Calculated properties

compound  method  remark  relative stability of the S interstitial/interstitialcy (energy above the lowest-energy S state there) [eV]
migration of S along a Σ3 [1-10](111) symmetric tilt grain boundary in fcc-Ir  r2SCAN meta-GGA  this method missed its lab check; the defect probably lies lower away from the boundary  2.40